Computed values

| formula | system | functional | remark | H-C distance at the transition state (a bond that the reaction forms) [Å] | Al-O distance at the transition state (a bond that the reaction forms) [Å] | O-H distance at the transition state (a bond that the reaction breaks) [Å] | Al-C distance at the transition state (a bond that the reaction breaks) [Å] | lower bound on the transition state's imaginary frequency [cm-1] |
|---|---|---|---|---|---|---|---|---|
| SiO2(101) (α-cristobalite, 4.9 single silanols/nm²) | reaction La-O-H* + AlMe3 → La-O-AlMe2* + CH4 (next cycle's ligand exchange; following O-H* + LaCp3 → O-La(C5H5)2* + CpH and then O-La(C5H5)2* + H2O → O-La(C5H5)(OH)* + CpH and then O-La(C5H5)(OH)* + H2O → O-La(OH)2* + CpH; the grafted La is bonded to two O and two OH of the surface), 1.63 nm² cell | r²SCAN+rVV10 | the starting surface has a lower form | 1.46 | 1.80 | 1.23 | 2.14 | 1250 |